DFT results

NiScO2 (C2/m)
functional: DFT (r2SCAN)
bulk modulus: 153 GPa

cubic Fe$_3$O$_5$Rb (No. 202)
functional: r2SCAN+U
largest atomic moment: 3.65 μB
magnetisation: 0.00 T
lead of parallel spins over the best other order: -286 meV per magnetic atom

triclinic Pt$_2$ScTi (No. 2)
functional: DFT (r2SCAN)
volume: 17.1 Å³/atom

triclinic GaInO$_5$Ti (No. 2)
functional: r2SCAN+U
energy of formation: -2.48 eV/atom

cubic GaMn$_4$V$_3$(100) slab (No. 229)
functional: DFT (PBEsol)
surface energy: 3.05 J/m2

HgBeO2 (P21)
functional: r2SCAN+rVV10
density: 8.19 g/cm³
energy above competing phases: 149 meV/atom
cohesive energy: 4.17 eV/atom

Ni2Al6O11 (P-3)
functional: r2SCAN+U
largest atomic moment: 1.64 μB
magnetisation: 0.00 T
lead of parallel spins over the best other order: -66 meV per magnetic atom

tetragonal CuO$_4$Tm$_2$ (No. 139)
functional: r2SCAN+U
energy of formation: -3.10 eV/atom